formula	theory	density [g/cm³]	number density [atoms/nm³]	mean coordination of the cations
melt-quenched amorphous (Al<sub>2</sub>O<sub>3</sub>)<sub>0.587</sub>(SiO<sub>2</sub>)<sub>0.413</sub>	a learned potential	2.739	81.32	4.32